Simulation summary

InRbTe$_2$ (space group #140), elements: metals by r2SCAN -> energy of the cheapest swap of two unlike atoms 3.04 eV
Zn$_2$Si$_2$SbAs$_3$ (space group #5) by HSE06 -> calculated least direct gap 1.39 eV
cobalt digermanide(201) (space group #64), spin polarization neglected by PBEsol -> work function 4.8 eV
Ga$_3$CuCa$_4$ (space group #38) by r²SCAN+rVV10 -> largest atomic moment 0.02 μB, magnetisation 0.01 T, size of the spin polarisation at Fermi level 19 %